{"formula": "hexagonal lithium peroxide", "case": "(10-11) facet, terminated by half a layer of Li, with Li and O beneath, from the bulk band edges", "xc": "DFT-r2SCAN", "ionization energy [eV]": 3.59}
{"formula": "LaV0.375Sc0.625O3", "sg": "Pnma", "case": "random alloy", "xc": "r2SCAN+U", "mean nearest neighbour distances (V–O) [Å]": 2.04, "mean nearest neighbour distances (Sc–O) [Å]": 2.09}
{"formula": "CuIn2PSe2", "sg": "I-4m2", "case": "(116) facet, Se-terminated, with CuIn2P beneath, from the bulk band edges", "xc": "DFT-HSE06", "electron affinity [eV]": 4.60}
{"formula": "Al2Si2O7", "sg": "C2/c", "case": "(11-1) facet, terminated by 2 O, with AlO beneath", "xc": "DFT-r2SCAN", "surface energy [J/m²]": 1.13}
{"formula": "ordered MoTe1.5Se0.5", "sg": "Pm", "xc": "r2SCAN+rVV10", "states at Fermi level with spin-orbit coupling [per eV per atom]": 0.21}
{"formula": "aluminum nitride", "case": "interstitial iron (Fe_i) diffusion, wurtzite, 2+ charge state", "xc": "CCSD(T) embedded in RPA+", "remark": "At the highest saddle the closed shell isn't the lowest electronic state; If the spin changes on the way, to 4 unpaired electrons, the barrier in r2SCAN could be as low as 1.30 eV; In HSE06 the form with 4 unpaired electrons is 0.10 eV lower, and its own barrier is 1.11 eV; If the spin changes on the way, to 2 unpaired electrons, the barrier in r2SCAN in the smaller cell could be as low as 1.97 eV; In earlier runs, with structures that HSE06 relaxed itself, its barrier was 3.36 eV, so r2SCAN's may not suit this or the later methods; this method missed its lab check", "migration barrier (within the (0 0 1) plane) [eV]": 3.50}
{"formula": "Ra2B5O9I", "sg": "Pnn2", "case": "I on O's site, site 4c at 0.06 0.28 0.42", "xc": "r2SCAN with HSE06 band edges", "transition level above valence band (+1/0) [eV]": 3.96, "transition level below conduction band (+1/0) [eV]": 1.39, "transition level above valence band (0/-1) [eV]": 4.61, "transition level below conduction band (0/-1) [eV]": 0.74}
{"formula": "cubic Y2O3", "sg": "Ia-3", "case": "N on O's site next to a vacancy of Y", "xc": "DFT-r2SCAN", "metastable transition level above valence band (+4/+3) [eV]": 0.23, "metastable transition level above valence band (+3/+2) [eV]": -0.21, "metastable transition level above valence band (0/-1) [eV]": 2.61, "metastable transition level above valence band (-1/-2) [eV]": 2.63, "metastable transition level above valence band (-2/-3) [eV]": 2.10}